Simulation summary

- C7H7NO6Sr in P-1: r2SCAN+rVV10 quadrupole coupling size (N) 4.53 MHz, highest NQR line (N) 3.70 MHz
- CuZrF6 in I4/mmm: r2SCAN+U quadrupole coupling size (Zr) 23.4 MHz, highest NQR line (Zr) 7.03 MHz
- monoclinic As₂O₈PbSn in C2/m, monoclinic: r2SCAN quadrupole coupling size (As) 59.3 MHz, highest NQR line (As) 29.7 MHz
- tetragonal Rh₃RuZr₄ in I4/mmm, tetragonal: r2SCAN quadrupole coupling size (Ru) 5.51 MHz, highest NQR line (Ru) 1.65 MHz